First-principles data

According to HSE06, InAsO4·H2O (space group P-1) has a theoretical smallest direct gap of 4.45 eV.
According to HSE06+D3, Li3LaBi2 (space group P-3m1) has a theoretical smallest direct gap of 0.91 eV, a calculated density of 7.16 g/cm³ and an E_compound − E_competing phases of -37 meV per atom.
At the HSE06 level, molybdomenite (PbSeO3) shows a theoretical smallest direct gap of 4.02 eV. Measurements on it find a band gap of 3.17 eV.
At the HSE06 level, trigonal Ba3Mg6Bi5Sb (space group #157) shows a theoretical smallest direct gap of 1.25 eV, a calculated density of 5.64 g/cm³ and an E_compound − E_competing phases of 1 meV per atom.